Computed values

[DFT (r2SCAN)] MgPd2Sb (space group P4/mmm, tetragonal): magnitude of C_Q(Pd) = 77.6 MHz, highest nuclear quadrupole resonance frequency of palladium = 22.7 MHz, principal component of the electric field gradient at the antimony site = 8.55 ×10²¹ V/m², Sb-site field-gradient asymmetry parameter = 0.00, magnitude of C_Q(Sb) = 112 MHz, highest nuclear quadrupole resonance frequency of antimony = 33.7 MHz
[DFT (r2SCAN)] Sr4Zn2AlSi5 (space group P-6m2, hexagonal): magnitude of C_Q(Al) = 1.91 MHz, highest nuclear quadrupole resonance frequency of aluminum = 0.572 MHz
[DFT (r2SCAN)] Sr2ZnTiS5 (space group Cmc21, orthorhombic): magnitude of C_Q(Ti) = 24.4 MHz, highest nuclear quadrupole resonance frequency of titanium = 5.15 MHz
[DFT (r2SCAN)] Tl2MnAs2S5 (space group Cmce, orthorhombic): magnitude of C_Q(As) = 144 MHz, highest nuclear quadrupole resonance frequency of arsenic = 72.9 MHz
[r²SCAN+rVV10] Cs2PdCl2F2 (space group Cmmm, orthorhombic): magnitude of C_Q(Cl) = 34.2 MHz, highest nuclear quadrupole resonance frequency of chlorine = 17.1 MHz, principal component of the electric field gradient at the fluorine site = 15.2 ×10²¹ V/m², F-site field-gradient asymmetry parameter = 0.12
[DFT (r2SCAN)] RbK2NpO5 (space group Immm, orthorhombic): magnitude of C_Q(K) = 3.68 MHz, highest nuclear quadrupole resonance frequency of potassium = 1.89 MHz, principal component of the electric field gradient at the neptunium site = -48.9 ×10²¹ V/m², Np-site field-gradient asymmetry parameter = 0.02
[r²SCAN+rVV10] CsLaTeCl2 (space group Cmcm, orthorhombic): magnitude of C_Q(Cl) = 3.80 MHz, highest nuclear quadrupole resonance frequency of chlorine = 1.91 MHz
[r²SCAN+U+rVV10] TlNiInCl6 (space group P312, trigonal): magnitude of C_Q(Cl) = 22.0 MHz, highest nuclear quadrupole resonance frequency of chlorine = 11.5 MHz
[r²SCAN+rVV10] Cs2Sc2PaS6 (space group C2/m, monoclinic): magnitude of C_Q(Sc) = 3.18 MHz, highest nuclear quadrupole resonance frequency of scandium = 0.682 MHz
[r²SCAN+U] ZnNiO(AsO4) (space group Pnma): magnitude of C_Q(Ni) = 10.2 MHz, highest nuclear quadrupole resonance frequency of nickel = 5.33 MHz, principal component of the electric field gradient at the arsenic site = -2.67 ×10²¹ V/m², As-site field-gradient asymmetry parameter = 0.11, magnitude of C_Q(As) = 20.0 MHz, highest nuclear quadrupole resonance frequency of arsenic = 10.0 MHz
[r²SCAN+rVV10] C4H4ON2S (space group P-1, triclinic): magnitude of C_Q(S) = 35.3 MHz, highest nuclear quadrupole resonance frequency of sulfur = 18.7 MHz
[DFT (r2SCAN)] CaAu5Al (space group I-4m2, tetragonal): magnitude of C_Q(Al) = 4.40 MHz, highest nuclear quadrupole resonance frequency of aluminum = 1.32 MHz